PBE gives YGaSc₄N₆ (P2/c) ((2+2) SL) a calculated band gap of 0.56 eV.
HSE06@PBE gives a two-dimensional (2D) nanosheet of GaTe (two monolayers stacked with a 180° twist, tellurium over hollow sites) a calculated smallest direct gap of 1.808 eV.